Computed values

DFT (r2SCAN) predicts that a substitutional Hf dopant (HfTa) in cubic tantalum in Im-3m, #229 (remark: the same calculation in PBEsol missed its lab check) has a defect relaxation volume of 3.4 Å³, a dE_f/dε for biaxial strain in the (110) plane, tension positive of -42 meV/% and a dE_f/dε (uniaxial stress ∥ [100], tensile ε > 0) of -11 meV/%. hybrid DFT (HSE06) gives an O monovacancy complexed with an Ag atom occupying a Zn lattice site (VO–AgZn) in zinc oxide (in its lowest form at each charge) (remark: not checked against measurements) a defect relaxation volume in charge state +2 at EF = E_VBM of 17.8 Å³, a defect relaxation volume in charge state +2 at EF = E_CBM of 22.9 Å³, a dΔE_f/dε for (001) in-plane biaxial strain (positive in tension), q = +2, εF = 0 at the VBM of -270 meV/%, a strain derivative of the defect formation energy for uniaxial stress along [100] (tensile strain positive), charge state +2, EF at the VBM, minimum over defect orientations of -112 meV/% and a strain coefficient of the formation energy (tension positive) for uniaxial loading along [100] with free lateral relaxation, most positive over orientations, charge +2, Fermi level at EV of -58 meV/%. DFT (r2SCAN) predicts that a Cd atom occupying a Ga lattice site complexed with a Be atom occupying a Ga lattice site (CdGa–BeGa) in gallium nitride (in its lowest form at each charge) (remark: the pair may not be bound; not checked against measurements) has a defect relaxation volume in charge state -2 at EF = E_VBM of 2.0 Å³, a defect relaxation volume in charge state -2 at EF = E_CBM of -9.5 Å³, a dΔE_f/dε for (001) in-plane biaxial strain (positive in tension), q = -2, εF = 0 at the VBM of 16 meV/%, a strain derivative of the defect formation energy for uniaxial stress along [100] (tensile strain positive), charge state -2, EF at the VBM, minimum over defect orientations of 0 meV/% and a strain coefficient of the formation energy (tension positive) for uniaxial loading along [100] with free lateral relaxation, most positive over orientations, charge -2, Fermi level at EV of 11 meV/%. DD-r2SCAN gives a Si atom occupying a Zr lattice site complexed with a C atom occupying an O lattice site (SiZr–CO) in monoclinic zirconia in P21/c, #14 (in its lowest form at each charge) (remark: not checked against measurements) a defect relaxation volume in charge state +3 at EF = E_VBM of -1.0 Å³ and a defect relaxation volume in charge state +3 at EF = E_CBM of -0.1 Å³. DD-r2SCAN predicts that F at an interstitial site complexed with a substitutional Se dopant (F_i–Se_Si) in silicon (in its lowest form at each charge) has a relaxation volume ΔV_rel of the 0 charge state of 14.9 Å³, a min. slope of formation energy vs. (001) biaxial tensile strain across orientational variants of the defect, charge 0 of -123 meV/%, a maximum dE_f/dε over defect orientations for biaxial tensile strain in the (001) plane, charge state 0 of -103 meV/%, a minimum ∂E_form/∂ε over orientations, uniaxial tension along [110] with lateral relaxation, charge state 0 of -119 meV/% and a strain derivative of the defect formation energy for uniaxial stress along [110] (tensile strain positive), charge state 0, maximum over defect orientations of 4 meV/%. DFT (r2SCAN) gives S on O's site next to a vacancy of O in HfSiO4 in I41/amd (in the lowest form on its migration path) (remark: not checked against measurements) a relaxation volume ΔV_rel of the 0 charge state of 7.0 Å³. hybrid DFT (HSE06) predicts that Y on Al's site next to interstitial N in wurtzite AlN in P63mc (in its lowest form at each charge) (remark: not checked against measurements) has a defect relaxation volume in charge state -1 at EF = E_VBM of 22.2 Å³, a defect relaxation volume in charge state -1 at EF = E_CBM of 15.2 Å³, a dΔE_f/dε for (001) in-plane biaxial strain (positive in tension), q = -1, εF = 0 at the VBM of -724 meV/%, a strain derivative of the defect formation energy for uniaxial stress along [100] (tensile strain positive), charge state -1, EF at the VBM, minimum over defect orientations of -259 meV/% and a strain coefficient of the formation energy (tension positive) for uniaxial loading along [100] with free lateral relaxation, most positive over orientations, charge -1, Fermi level at EV of -253 meV/%. DD-r2SCAN predicts that F at an interstitial site complexed with a Ge atom occupying a Si lattice site (F_i–Ge_Si) in alpha-quartz silica in P3221, #154 (in its lowest form at each charge) (remark: not checked against measurements) has a defect relaxation volume in charge state -1 at EF = E_VBM of 24.9 Å³, a defect relaxation volume in charge state -1 at EF = E_CBM of 4.2 Å³, a dΔE_f/dε for (001) in-plane biaxial strain (positive in tension), q = -1, εF = 0 at the VBM of -146 meV/%, a strain derivative of the defect formation energy for uniaxial stress along [100] (tensile strain positive), charge state -1, EF at the VBM, minimum over defect orientations of -75 meV/% and a strain coefficient of the formation energy (tension positive) for uniaxial loading along [100] with free lateral relaxation, most positive over orientations, charge -1, Fermi level at EV of -38 meV/%. DFT (r2SCAN) predicts that interstitial Rh in monoclinic HfO2 in P21/c (in its lowest form at each charge) (remark: not checked against measurements) has a defect relaxation volume in charge state +2 at EF = E_VBM of 8.9 Å³ and a defect relaxation volume in charge state +2 at EF = E_CBM of 10.6 Å³. hybrid DFT (HSE06) predicts that a Hf atom occupying an Al lattice site complexed with a Ca atom occupying an Al lattice site (HfAl–CaAl) in α-alumina (in its lowest form at each charge) (remark: not checked against measurements) has a defect relaxation volume in charge state +1 at EF = E_VBM of 22.9 Å³ and a defect relaxation volume in charge state +1 at EF = E_CBM of 31.1 Å³. DFT (r2SCAN) gives a Mo atom occupying a Ga lattice site (MoGa) in CuAu-I ordered As2GaIn (an ordered alloy, in its lowest form at each charge) (remark: not checked against measurements) a defect relaxation volume in charge state +1 at EF = E_VBM of 4.9 Å³, a defect relaxation volume in charge state +1 at EF = E_CBM of 20.3 Å³, a dΔE_f/dε for (001) in-plane biaxial strain (positive in tension), q = +1, εF = 0 at the VBM of -60 meV/% and a sensitivity of the formation energy to tensile strain along [100] of the tetragonal unit cell with transverse directions stress-free, charge state +1, EF = VBM of -30 meV/%. DD-r2SCAN gives interstitial Ga in zinc-blende GaAs in F-43m (in its lowest form at each charge) a defect relaxation volume in charge state +1 at EF = E_VBM of 20.6 Å³, a defect relaxation volume in charge state +1 at EF = E_CBM of 38.9 Å³, a dΔE_f/dε for (001) in-plane biaxial strain (positive in tension), q = +1, εF = 0 at the VBM of -110 meV/% and a ∂E_form/∂ε for [110] uniaxial loading with free lateral relaxation, tensile strain positive, charge +1, Fermi energy at the VBM of -54 meV/%. DFT-PBEsol gives Cr at an interstitial site (Cr_i) in cubic boron arsenide (in the lowest form on its migration path) (remark: not checked against measurements) a defect relaxation volume in charge state +1 at EF = E_VBM of 13.0 Å³ and a defect relaxation volume in charge state +1 at EF = E_CBM of 11.8 Å³. DFT (r2SCAN) gives an As monovacancy complexed with a Be atom occupying an Al lattice site (VAs–BeAl) in aluminum arsenide (in its lowest form at each charge) (remark: not checked against measurements) a defect relaxation volume in charge state -1 at EF = E_VBM of -25.0 Å³, a defect relaxation volume in charge state -1 at EF = E_CBM of -21.8 Å³, a (dE_f/dε_∥)_min over orientations, (001) biaxial strain, tension positive, q = -1, EF = E_VBM of 78 meV/%, a biaxial strain coefficient of the defect formation energy ((001) plane, tensile positive), highest value over all orientations, charge state -1, Fermi energy at the valence-band edge of 147 meV/%, a strain derivative of the defect formation energy for uniaxial stress along [110] (tensile strain positive), charge state -1, EF at the VBM, minimum over defect orientations of 21 meV/% and a strain coefficient of the formation energy (tension positive) for uniaxial loading along [110] with free lateral relaxation, most positive over orientations, charge -1, Fermi level at EV of 123 meV/%. hybrid DFT (HSE06) gives a lattice vacancy complexed with a substitutional Bi dopant (VGe–BiGe) in germanium (in its lowest form at each charge) a defect relaxation volume in charge state -2 at EF = E_VBM of -3.9 Å³, a defect relaxation volume in charge state -2 at EF = E_CBM of -20.2 Å³, a (dE_f/dε_∥)_min over orientations, (001) biaxial strain, tension positive, q = -2, EF = E_VBM of 5 meV/%, a biaxial strain coefficient of the defect formation energy ((001) plane, tensile positive), highest value over all orientations, charge state -2, Fermi energy at the valence-band edge of 32 meV/%, a strain derivative of the defect formation energy for uniaxial stress along [110] (tensile strain positive), charge state -2, EF at the VBM, minimum over defect orientations of -31 meV/% and a strain coefficient of the formation energy (tension positive) for uniaxial loading along [110] with free lateral relaxation, most positive over orientations, charge -2, Fermi level at EV of 36 meV/%. hybrid DFT (HSE06) gives a Ni atom occupying a Sn lattice site (NiSn) in rutile tin dioxide in P42/mnm, #136 (in its lowest form at each charge) (remark: not checked against measurements) a defect relaxation volume in charge state -2 at EF = E_VBM of 1.3 Å³ and a defect relaxation volume in charge state -2 at EF = E_CBM of -16.4 Å³. DFT (r2SCAN) gives Cl at an interstitial site (Cl_i) in hexagonal hafnium diboride in P6/mmm, #191 (most stable site, Cl next to 2 B) (remark: rough, from a coarse k-mesh) a defect relaxation volume of 23.9 Å³. DFT (r2SCAN) gives a Ta atom occupying an In lattice site (TaIn) in indium phosphide (in its lowest form at each charge) a defect relaxation volume in charge state +1 at EF = E_VBM of -3.1 Å³, a defect relaxation volume in charge state +1 at EF = E_CBM of 10.6 Å³, a (dE_f/dε_∥)_min over orientations, (001) biaxial strain, tension positive, q = +1, EF = E_VBM of 8 meV/%, a biaxial strain coefficient of the defect formation energy ((001) plane, tensile positive), highest value over all orientations, charge state +1, Fermi energy at the valence-band edge of 20 meV/%, a strain derivative of the defect formation energy for uniaxial stress along [110] (tensile strain positive), charge state +1, EF at the VBM, minimum over defect orientations of 4 meV/% and a strain coefficient of the formation energy (tension positive) for uniaxial loading along [110] with free lateral relaxation, most positive over orientations, charge +1, Fermi level at EV of 10 meV/%. DFT (r2SCAN) gives interstitial N next to a vacancy of Al in Al3V in I4/mmm (vacancy on the 2b Al site, D022 structure) a defect relaxation volume (256-site supercell) of 0.5 Å³, a separation between the defect atom and its nearest V neighbour of 1.90 Å and a N defect to vacant-site-center distance of 1.88 Å. DD-r2SCAN gives a S atom occupying an O lattice site complexed with a Be atom occupying a Ga lattice site (SO–BeGa) in monoclinic gallium oxide (in its lowest form at each charge) (remark: not checked against measurements) a defect relaxation volume in charge state +1 at EF = E_VBM of 1.7 Å³, a defect relaxation volume in charge state +1 at EF = E_CBM of 8.8 Å³, a dΔE_f/dε for (001) in-plane biaxial strain (positive in tension), q = +1, εF = 0 at the VBM of 88 meV/% and a ∂E_form/∂ε for [100] uniaxial loading with free lateral relaxation, tensile strain positive, charge +1, Fermi energy at the VBM of 73 meV/%. DFT (r2SCAN) predicts that Ni at an interstitial site (Ni_i) in bixbyite indium oxide (in the lowest form on its migration path) (remark: not checked against measurements) has a defect relaxation volume in charge state +2 at EF = E_VBM of 6.8 Å³ and a defect relaxation volume in charge state +2 at EF = E_CBM of 17.6 Å³. DFT-PBEsol predicts that a Ge monovacancy complexed with a Nb atom occupying a Ge lattice site (VGe–NbGe) in rutile germanium dioxide in P42/mnm, #136 (in the lowest form on its migration path) (remark: a rival form or path lies close; not checked against measurements) has a defect relaxation volume in charge state -3 at EF = E_VBM of 14.7 Å³ and a defect relaxation volume in charge state -3 at EF = E_CBM of -10.0 Å³. hybrid DFT (HSE06) gives H at an interstitial site complexed with an Al atom occupying a Si lattice site (H_i–Al_Si) in tetragonal zirconium silicate in I41/amd, #141 (in its lowest form at each charge) (remark: not checked against measurements) a defect relaxation volume in charge state +1 at EF = E_VBM of 6.2 Å³ and a defect relaxation volume in charge state +1 at EF = E_CBM of 10.6 Å³. hybrid DFT (HSE06) predicts that F at an interstitial site complexed with a Sc atom occupying a Si lattice site (F_i–Sc_Si) in 4H-silicon carbide in P63mc, #186 (in its lowest form at each charge) (remark: not checked against measurements) has a relaxation volume ΔV_rel of the 0 charge state of 19.6 Å³, a dE_f/dε for biaxial strain in the (001) plane, tension positive, q = 0 of -421 meV/%, a minimum ∂E_form/∂ε over orientations, uniaxial tension along [100] with lateral relaxation, charge state 0 of -167 meV/% and a strain derivative of the defect formation energy for uniaxial stress along [100] (tensile strain positive), charge state 0, maximum over defect orientations of -166 meV/%.